Simulation summary

Compound; Symmetry; expt.; Functional; Result
CoSbTe; P21/c; CoSbTe (marcasite type, Pnnm): density = 8.11 g/cm³ (298 K, X-ray density); r2SCAN meta-GGA; "calculated density 8.16 g/cm³; energy relative to competing phases -20 meV/atom; E_coh 3.36 eV atom⁻¹; DOS at EF 0.21 per eV per atom"
V₄Al₂CN; #164; -; r2SCAN meta-GGA; "calculated density 5.05 g/cm³; energy relative to competing phases 20 meV/atom; E_coh 5.52 eV atom⁻¹; DOS at EF 0.56 per eV per atom"
Y₃IrC; #63; -; r2SCAN meta-GGA; "calculated density 7.37 g/cm³; energy relative to competing phases 89 meV/atom; E_coh 5.98 eV atom⁻¹; DOS at EF 0.54 per eV per atom"
Yb2ScTaO6; P21/c; -; r2SCAN meta-GGA; "calculated density 9.11 g/cm³; energy relative to competing phases 13 meV/atom; E_coh 6.79 eV atom⁻¹"
CaPdGe3; Pm-3n; -; r2SCAN meta-GGA; "calculated density 6.30 g/cm³; energy relative to competing phases 102 meV/atom; E_coh 4.00 eV atom⁻¹; DOS at EF 0.25 per eV per atom"
NaCuO; I4/mmm; -; r2SCAN meta-GGA; "calculated density 3.81 g/cm³; energy relative to competing phases -50 meV/atom; E_coh 3.71 eV atom⁻¹"
BiScSnO₆; #150; -; r2SCAN+rVV10; "calculated density 7.02 g/cm³; energy relative to competing phases 70 meV/atom; E_coh 5.10 eV atom⁻¹"
Ba₃YPd₄; #11; -; r2SCAN meta-GGA; "calculated density 6.74 g/cm³; energy relative to competing phases 49 meV/atom; E_coh 3.95 eV atom⁻¹; DOS at EF 0.40 per eV per atom"
Si3TeO9; P63/m; -; r2SCAN meta-GGA; "calculated density 3.12 g/cm³; energy relative to competing phases 46 meV/atom; E_coh 5.55 eV atom⁻¹"
BiCu₂O₃; #11; -; r2SCAN+U+rVV10; "calculated density 7.69 g/cm³; energy relative to competing phases 89 meV/atom"
Ca₂MgScAlSiS₈; #11; -; r2SCAN meta-GGA; "calculated density 2.39 g/cm³; energy relative to competing phases -8 meV/atom; E_coh 4.75 eV atom⁻¹"
Pb2YTaO6; C2/c; -; r2SCAN meta-GGA; "calculated density 8.93 g/cm³; E_coh 6.05 eV atom⁻¹"
KU₂N₂Te₂; #139; -; r2SCAN meta-GGA; "calculated density 8.01 g/cm³; energy relative to competing phases -70 meV/atom; E_coh 5.25 eV atom⁻¹; DOS at EF 0.42 per eV per atom"
CsGaSe₂-mC16; -; -; r2SCAN+rVV10; "calculated density 4.50 g/cm³; energy relative to competing phases 24 meV/atom; E_coh 3.46 eV atom⁻¹"
Li₁₆Zn₈Al₁₆Se₃₇S₂; #1; -; r2SCAN meta-GGA; "calculated density 3.70 g/cm³; energy relative to competing phases 38 meV/atom; E_coh 3.60 eV atom⁻¹"
Cu6SnWS8; P-4m2; Cu6SnWS8 (kiddcreekite, cubic, F-43m): density = 4.88 g/cm³ (X-ray density); r2SCAN meta-GGA; "calculated density 5.21 g/cm³; energy relative to competing phases 51 meV/atom; E_coh 4.08 eV atom⁻¹"
NaY11Zr3TcO24; P1; -; r2SCAN meta-GGA; "calculated density 5.04 g/cm³; energy relative to competing phases 119 meV/atom; E_coh 6.99 eV atom⁻¹"
CsGdI₄; #57; -; r2SCAN meta-GGA; "calculated density 4.55 g/cm³; energy relative to competing phases 37 meV/atom; E_coh 3.29 eV atom⁻¹"
Sr₆Mn₂TiGe₃O₁₈; #47; -; r2SCAN meta-GGA; calculated density 5.92 g/cm³
Ta₂Zn₂N; #164; -; r2SCAN meta-GGA; "calculated density 12.12 g/cm³; energy relative to competing phases 191 meV/atom; E_coh 5.19 eV atom⁻¹; DOS at EF 0.36 per eV per atom"
CuTaO₃; #12; -; r2SCAN+U+rVV10; "calculated density 7.08 g/cm³; energy relative to competing phases 55 meV/atom"
layered hexagonal scandium nitride; -; "ScN (phase not stated): density = 4.21 g/cm³ (theoretical density, cubic); ScN (rock-salt, Fm-3m): cohesive energy = 6.7 eV per atom"; r2SCAN meta-GGA; "calculated density 3.66 g/cm³; E_coh 6.47 eV atom⁻¹"
WAs₂O₇; #14; -; r2SCAN+U; "calculated density 4.48 g/cm³; energy relative to competing phases 72 meV/atom"
HgBe₃Te₄; #121; -; r2SCAN meta-GGA; "calculated density 6.04 g/cm³; energy relative to competing phases 35 meV/atom; E_coh 2.98 eV atom⁻¹"
KNb8O14; Pbam; -; r2SCAN meta-GGA; "calculated density 5.88 g/cm³; energy relative to competing phases -13 meV/atom; E_coh 6.67 eV atom⁻¹; DOS at EF 0.14 per eV per atom"
bismuth oxide; #218; "Bi2O3 (P21/c): cohesive energy = 1735.6 kJ/mol (298 K, standard enthalpy of atomisation); Bi2O3 (α, P21/c): density = 9.2 g/cm³ (directly measured density)"; r2SCAN meta-GGA; "calculated density 8.74 g/cm³; energy relative to competing phases 133 meV/atom; E_coh 3.77 eV atom⁻¹"
ZnWN₂; #186; -; r2SCAN meta-GGA; "calculated density 10.91 g/cm³; energy relative to competing phases 12 meV/atom; E_coh 5.19 eV atom⁻¹"
NiCuAl₃; #156; -; r2SCAN meta-GGA; "calculated density 4.82 g/cm³; energy relative to competing phases -10 meV/atom; E_coh 4.32 eV atom⁻¹; DOS at EF 0.19 per eV per atom"
NaTbS₂; #227; -; r2SCAN meta-GGA; "calculated density 4.49 g/cm³; energy relative to competing phases -145 meV/atom"
Ta2C3; I-43d; -; r2SCAN meta-GGA; "calculated density 13.05 g/cm³; energy relative to competing phases 725 meV/atom; E_coh 7.58 eV atom⁻¹; DOS at EF 0.47 per eV per atom"
cadmium thioaluminate; #164; CdAl2S4 (tetragonal, I-4): density = 3.04 g/cm³ (experimental); r2SCAN+rVV10; "calculated density 3.27 g/cm³; energy relative to competing phases 90 meV/atom; E_coh 4.08 eV atom⁻¹"
Sc₅Ti₄N₇; #8; -; r2SCAN meta-GGA; "calculated density 4.51 g/cm³; energy relative to competing phases 69 meV/atom; E_coh 6.36 eV atom⁻¹; DOS at EF 0.33 per eV per atom"